Computed values

gaseous RhMeCl2, name: dichloro(methyl)rhodium | ωB97M-V//ωB97X-D3(BJ) | Rh 4d AO contribution to the excess-electron MO (optimized anion) 78 % | Cl 3p AO contribution to the excess-electron MO (optimized anion) 13 % | Rh 5s AO contribution to the excess-electron MO (optimized anion) 6 % | root-mean-square orbital radius r_rms of the excess electron (relaxed anion) 1.4 Å
gaseous RhCl4, name: rhodium tetrachloride | ωB97M-V//ωB97X-D3(BJ) | Rh 4d AO contribution to the excess-electron MO (optimized anion) 60 % | Cl 3p AO contribution to the excess-electron MO (optimized anion) 40 % | root-mean-square orbital radius r_rms of the excess electron (relaxed anion) 1.8 Å
gaseous RhH2F, name: fluorodihydridorhodium | ωB97M-V//ωB97X-D3(BJ) | Rh 4d AO contribution to the excess-electron MO (optimized anion) 86 % | Rh 5s AO contribution to the excess-electron MO (optimized anion) 7 % | F 2p AO contribution to the excess-electron MO (optimized anion) 6 % | root-mean-square orbital radius r_rms of the excess electron (relaxed anion) 1.2 Å
gaseous RhF(NH2), name: amidofluororhodium | ωB97M-V//ωB97X-D3(BJ) | Rh 4d AO contribution to the excess-electron MO (optimized anion) 50 % | Rh 5s AO contribution to the excess-electron MO (optimized anion) 39 % | N 2p AO contribution to the excess-electron MO (optimized anion) 6 % | root-mean-square orbital radius r_rms of the excess electron (relaxed anion) 1.6 Å
gaseous RhOBr2, name: dibromooxorhodium | ωB97M-V//ωB97X-D3(BJ) | Rh 4d AO contribution to the excess-electron MO (optimized anion) 45 % | Br 4p AO contribution to the excess-electron MO (optimized anion) 32 % | O 2p AO contribution to the excess-electron MO (optimized anion) 22 % | root-mean-square orbital radius r_rms of the excess electron (relaxed anion) 1.9 Å
gaseous RhS2, name: rhodium disulfide | ωB97M-V//ωB97X-D3(BJ) (remark: a ground state's spin is unsure; spin-contaminated; lacks the spin-orbit correction) | Rh 4d AO contribution to the excess-electron MO (optimized anion) 42 % | S 3p AO contribution to the excess-electron MO (optimized anion) 36 % | Rh 5s AO contribution to the excess-electron MO (optimized anion) 20 % | root-mean-square orbital radius r_rms of the excess electron (relaxed anion) 1.9 Å
gaseous Rh(EtCp)(CO), name: carbonyl(ethylcyclopentadienyl)rhodium | ωB97M-V//ωB97X-D3(BJ) | Rh 4d AO contribution to the excess-electron MO (optimized anion) 44 % | C 2p AO contribution to the excess-electron MO (optimized anion) 30 % | Rh 5s AO contribution to the excess-electron MO (optimized anion) 17 % | root-mean-square orbital radius r_rms of the excess electron (relaxed anion) 1.9 Å
gaseous RhCp(PH3), name: (cyclopentadienyl)(phosphine)rhodium | ωB97M-V//ωB97X-D3(BJ) | Rh 4d AO contribution to the excess-electron MO (optimized anion) 65 % | C 2p AO contribution to the excess-electron MO (optimized anion) 22 % | H 1s AO contribution to the excess-electron MO (optimized anion) 5 % | root-mean-square orbital radius r_rms of the excess electron (relaxed anion) 1.8 Å